Simulation summary

DFT-PBE predicts that a (11-20) film of CdHgTe2 (about 9 Å thick ({110} on the underlying cubic axes), with S for the outermost Te) has an electron affinity of 4.80 eV.
DFT-r2SCAN predicts that alpha-nickel(II) sulfide(11-20) surface (5.1 Å film) has a work function of 5.20 eV.